Simulation summary

Compound & Space group & Case & Theory & Work function φ [eV] \\
\hline
Pd3Ni3Ge2Si(10-10) & P-62m & 21.5 Å thick & r2SCAN & 4.67 \\
LaRhPF & P4/nmm & (100) surface, 9.7 Å film & r2SCAN & 3.63 \\